Simulation summary

When gaseous HfCl3(StBu)⁻ (doublet, anion of: (tert-butanethiolato)trichlorohafnium) is calculated with ωB97X-D3(BJ), the Hirshfeld spin population on the tert-butanethiolato ligand is 0.12.